| Compound | Space group | Theory | Bader volume averaged over Rb sites [Å³] | Bader volume averaged over Sc sites [Å³] | Bader volume averaged over U sites [Å³] | Bader volume averaged over Te sites [Å³] |
|---|---|---|---|---|---|---|
| Rb4Sc3UTe8 | R-3m | r²SCAN+rVV10 | 29.5 | 12.3 | 23.8 | 47.7 |